Calculated properties

PBE+D3(BJ) gives a Sb-on-Ti substitution in Mo1 S4 Ti1 (P-6m2, hexagonal) (1-in-4 replacement) a DOS within ~0.4 eV of EF of 0.262 states/eV per atom.
r2SCAN meta-GGA gives a Ta-on-Nb substitution (site 1 of 2) in Mo1 Nb2 S8 W1 (Pmm2, orthorhombic) (1-in-8 replacement) a DOS within ~0.4 eV of EF of 0.394 states/eV per atom.
DFT (PBEsol) gives a neutral V vacancy in VCoSb (F-43m) (24-atom cell) (remark: doubtful) a DOS within ~0.4 eV of EF of 0.625 states/eV per atom and a spin polarization P close to the Fermi level of 61.00 %.
DFT-LDA predicts that a Cd-on-Mg substitution in Ag3 Mg1 (I4/mmm, tetragonal) (1-in-8 replacement) has a DOS within ~0.4 eV of EF of 0.276 states/eV per atom.
optB88-vdW predicts that a neutral Nb vacancy defect (6-fold site) in Nb2 S3 Te1 (P3m1, trigonal) (supercell of 24 atoms) has a DOS within ~0.4 eV of EF of 0.722 states/eV per atom.
DFT (PBEsol) predicts that Cs1 Er1 S1 Se3 (Aem2, orthorhombic) (remark: not the ground state) has a DOS within ~0.4 eV of EF of 0.892 states/eV per atom, a spin polarization P close to the Fermi level of -78.17 %, a maximum spin magnetic moment on a single atom of 2.653 μ_B and a ΔE_mix vs. P4/nbm CsErSe4 and P4/nbm CsErS4 of 10.98 meV atom⁻¹.
SCAN gives C1 Hf2 N4 Nb3 (Cm, monoclinic) a DOS within ~0.4 eV of EF of 0.339 states/eV per atom.
r2SCAN meta-GGA gives Cd substituting for Al in Rh3Al (P63/mmc) (1 in 6) a DOS within ~0.4 eV of EF of 0.878 states/eV per atom.